Calculated properties

At the r²SCAN level, a randomly substituted solid solution of Zn0.5Hf0.5Rh in Pm-3m, no. 221 shows an average Hf–Rh bond length of 2.72 Å and an average Zn–Rh bond length of 2.69 Å.